First-principles data

Calculations on NbS4V (space group P-6m2, no. 187) with PBE+D3(BJ) yield a net moment of 0.16 μB/atom. With PBE, we obtain for Nb4V2Ge5 (space group Ibam) a net moment of 0.00 μB/atom. With LDA, we obtain for Cs2F6MnTl (space group Fm-3m, no. 225) a net moment of 0.40 μB/atom. With r²SCAN, we obtain for CoAgAl (space group P3m1) (+1.6% biaxial strain in the (0001) plane) a net moment of 0.52 μB/atom.